Simulation summary

transition-state theory on rev-vdW-DF2//r2SCAN+rVV10 run on bare W(110) surface, Hf(NO3)4 adsorbed on a full inhibitor layer of acetylacetone (enol) (bound by Hacac → C5H7O2* + ½ H2; 2.7 per nm²), 1.48 nm² cell, gas at 10 Pa (remark: not checked against measurements; with estimated vibrations) finished: log10 of the equilibrium fractional coverage by the intact molecule at 250 °C, ignoring reactions = -7.7
transition-state theory on optB88-vdW//r2SCAN+rVV10 run on non-crystalline Al2O3 with 7.2 surface OH groups per square nanometer, SiCl4 adsorbed, 1.11 nm² cell, gas at 10 Pa (remark: not checked against measurements; includes a surface proton's move; one patch of a glass that a learned potential made; the slab has a lower form) finished: log10 of the equilibrium fractional coverage by the intact molecule at 250 °C, ignoring reactions = -5.8
transition-state theory on optB88-vdW//r2SCAN+rVV10 run on non-crystalline TiO2 with 4.1 surface OH groups per square nanometer, tetrakis(dimethylamido)hafnium adsorbed on a full inhibitor layer of butanethiol (bound by BuSH + OH* → C4H9S* + H2O; 2.7 per nm²), 1.46 nm² cell, gas at 10 Pa (remark: not checked against measurements; one patch of a glass that a learned potential made; with estimated vibrations) finished: log10 of the equilibrium fractional coverage by the intact molecule at 250 °C, ignoring reactions = -0.4
transition-state theory on HSE06-D3(BJ)//r2SCAN+rVV10 run on amorphous Si3N4 with surface densities of 4.3 NH2 and 4.3 NH per nm², RuO4 adsorbed on a full inhibitor layer of HCOOH (bound by HCOOH + NH2* → CHO2* + NH3; 4.3 per nm²), 1.16 nm² cell, gas at 10 Pa (remark: not checked against measurements; one patch of a glass that a learned potential made; the slab has a lower form; with estimated vibrations) finished: log10 of the equilibrium fractional coverage by the intact molecule at 250 °C, ignoring reactions = -7.3
transition-state theory on HSE06-D3(BJ)//r2SCAN+rVV10 run on non-crystalline SiO2 with 4.1 surface OH groups per square nanometer, Hf(NO3)4 adsorbed on a full inhibitor layer of (dimethylamino)trimethylsilane (bound by SiMe3(NMe2) + H* → SiC3H9* + C2H7N; 2.8 per nm²), 1.45 nm² cell, gas at 10 Pa (remark: not checked against measurements; one patch of a glass that a learned potential made; the slab has a lower form; with estimated vibrations) finished: log10 of the equilibrium fractional coverage by the intact molecule at 250 °C, ignoring reactions = -8.4
transition-state theory on optB88-vdW//r2SCAN+rVV10 run on bare Ru(0001) surface, 1-hexene adsorbed, 1.01 nm² cell, gas at 10 Pa (remark: not checked against measurements) finished: log10 of the equilibrium fractional coverage by the intact molecule at 250 °C, ignoring reactions = 0.0
transition-state theory on r2SCAN+rVV10 run on bare Cu(111), Si2Cl6 adsorbed, 0.88 nm² cell, gas at 10 Pa (remark: a lower, reacted state exists) finished: log10 of the equilibrium fractional coverage by the intact molecule at 250 °C, ignoring reactions = -7.3
transition-state theory on r2SCAN+rVV10 run on bare Mo(110) surface, HfCl4 adsorbed on a full inhibitor layer of 3-hexyne (bound by hexyne → C6H9* + ½ H2; 3.3 per nm²), less one molecule per cell,, 1.54 nm² cell, gas at 10 Pa (remark: not checked against measurements; it binds more strongly between the inhibitors; with estimated vibrations) finished: log10 of the equilibrium fractional coverage by the intact molecule at 250 °C, ignoring reactions = -8.2
transition-state theory on rev-vdW-DF2//r2SCAN+rVV10 run on clean TiN (100) facet, TiCl4 adsorbed on a full inhibitor layer of aniline (bound by aniline → C6H6N* + ½ H2; 4.5 per nm²), less one molecule per cell,, 1.78 nm² cell, gas at 10 Pa (remark: not checked against measurements; with estimated vibrations) finished: log10 of the equilibrium fractional coverage by the intact molecule at 250 °C, ignoring reactions = 0.0
transition-state theory on r2SCAN+rVV10 run on non-crystalline Ta2O5 with 4.7 surface OH groups per square nanometer, bis(acetylacetonato)dioxomolybdenum adsorbed, 1.27 nm² cell, gas at 10 Pa (remark: not checked against measurements; one patch of a glass that a learned potential made; the slab has a lower form) finished: log10 of the equilibrium fractional coverage by the intact molecule at 250 °C, ignoring reactions = -0.2
transition-state theory on HSE06-D3(BJ)//r2SCAN+rVV10 run on amorphous HfO2 with 6.7 OH per nm², (cyclopentadienyl)tris(dimethylamido)hafnium adsorbed on a full inhibitor layer of (dimethylamino)trimethylsilane (bound by SiMe3(NMe2) + H* → SiC3H9* + C2H7N; 2.5 per nm²), less one molecule per cell,, 1.19 nm² cell, gas at 10 Pa (remark: not checked against measurements; one patch of a glass that a learned potential made; with estimated vibrations) finished: log10 of the equilibrium fractional coverage by the intact molecule at 250 °C, ignoring reactions = -3.4